First-principles data

| Formula | Method | Remark | Hopping rate per path in the second easiest direction at 25 °C [s⁻¹] | Hopping rate per path in the second easiest direction at 100 °C [s⁻¹] | Hopping rate per path in the second easiest direction at 250 °C [s⁻¹] | Hopping rate per path in the second easiest direction at 400 °C [s⁻¹] |
|---|---|---|---|---|---|---|
| single Ir adatom on Cu(110) with both in-plane lattice constants reduced by 3% | transition-state theory on RPBE with r²SCAN+rVV10's prefactor | not checked against measurements; the adatom is metastable, as it's lower once it enters or rearranges the surface; the adatom is partly embedded, or the surface buckles under it | 1.2e-27 | 1.1e-19 | 1.3e-10 | 1.4e-05 |
| single Rh adatom on the W(211) surface | transition-state theory on PBEsol | the same calculation in r2SCAN+rVV10 missed its lab check on barriers | 1.8e-15 | 4.5e-10 | 0.00065 | 1.7 |
| single H atom adsorbed on clean AlN(10-10) | transition-state theory on HSE06//r²SCAN+rVV10 with r²SCAN+rVV10's prefactor | the same calculation in r2SCAN+rVV10 missed its lab check on barriers; the prefactor is assumed, and may be tenfold off | 1.4e-20 | 6.6e-14 | 2.8e-06 | 0.050 |